First-principles data

According to DFT (r2SCAN), CaPdZn₂ (space group Pnma, orthorhombic) has an atomic volume of 19.0 A^3/atom.

According to DFT (r2SCAN), K₇(O₂)₆Cl (space group R3̄, rhombohedral) has a closest O–O contact distance of 1.33 Å, a closest K–O contact distance of 2.76 Å and a closest K–Cl contact distance of 3.15 Å.

At the r2SCAN+rVV10 level, C18H36F6N4NiO6S4 (space group P-1) shows an electron mass 22° off the [011̄] direction of 21 m_0.

At the DFT (r2SCAN) level, YHf2Ga4 (space group I4/mmm) shows a reflectance (λ = 450 nm) of 50 %, a reflectance (λ = 550 nm) of 47 %, a reflectance (λ = 633 nm) of 44 % and a reflectance (λ = 650 nm) of 46 %.

At the r2SCAN+rVV10 level, Na₂U₂SnSe₆ (space group C2/m, monoclinic) shows a Js of 0.15 T and a spin polarisation at the Fermi level of 100 %.

According to DFT (r2SCAN), Zr₃Rh₄Ge₂Si₂ (space group Immm, orthorhombic) has a Re(ε) at 633 nm of 7.0 and an imaginary part of the dielectric function at 633 nm of 23.

At the r2SCAN+rVV10 level, Cs₃Pu₂Br₉ (space group P3̄m1, trigonal) shows an E_form of -2.01 eV/atom.

At the r2SCAN+U level, aeschynite-type YCrWO₆ shows an average Bader volume of Y of 12.0 Å³, an average Bader volume of Cr of 7.7 Å³, an average Bader volume of W of 8.6 Å³ and an average Bader volume of O of 12.5 Å³.

At the DFT (r2SCAN) level, Mg₄Ni₂GaAl (space group P6̄m2, hexagonal) shows a magnitude of the Al quadrupole coupling constant of 15.6 MHz and a maximum aluminum nuclear quadrupole resonance (NQR) frequency of 4.69 MHz.

According to DFT (r2SCAN), AuCr₂S₄ (space group Fd3̄m, cubic) has a mean Bader effective charge QB of Au of 0.31 e, a mean Bader effective charge QB of Cr of 1.39 e and a mean Bader effective charge QB of S of -0.77 e.

At the DFT (r2SCAN) level, Nb₂Ge (space group I4/mcm, tetragonal) shows a Fermi-level DOS projected onto Nb 4d orbitals (per eV per Nb atom) of 0.81, a Fermi-level DOS projected onto Ge 4s orbitals (per eV per Ge atom) of 0.010 and a Fermi-level DOS projected onto Ge 4p orbitals (per eV per Ge atom) of 0.065.

According to DFT (r2SCAN), Pd₅CuSb (space group P4/mmm, tetragonal) has a closest Pd–Sb contact distance of 2.64 Å, a closest Pd–Cu contact distance of 2.73 Å and a closest Pd–Pd contact distance of 2.73 Å.